First-principles data

| compound | system | method | remark | result |
|---|---|---|---|---|
| amorphous InGaZnO4 with 6.9 OH per nm² | band of the bend of OH bonded to Ga and In (mixed with the torsion of OH bonded to Si; bend of OH bonded to two Zn; the 3rd highest in wavenumber of 5 such; 2 modes per cell) at the reacting site after the step O-SiH2(NEt2)* + H2O → O-SiH2(OH)* + HNEt2 (earlier: SiH2(NEt2)2 binds at O-H and loses NEt2 as HNEt2), 1.2 nm² cell | rev-vdW-DF2 | such values missed their lab check in r2SCAN+rVV10; one small patch, and a learned potential made the glass; the product may have lower forms | harmonic wavenumber (intensity-weighted mean) 857 cm-1 |
| combined attack of HF and H3O⁺ on a Si(OH)3-GeH3 cluster representing SiGe with Si–Ge bond rupture in aqueous medium | with 3 extra water molecules treated explicitly, 1 mol L⁻¹ preassembled etchant, via an associative pathway | LC-ωPBE-D3(BJ)/SMD//B3LYP-D4 | this method missed its lab check; in ωB97M-V/SMD it lies below a neighboring minimum, so is no barrier from that side | Gibbs energy of the third transition state relative to the separated reactants (2 H transfers, 25 °C) 80.8 kJ/mol |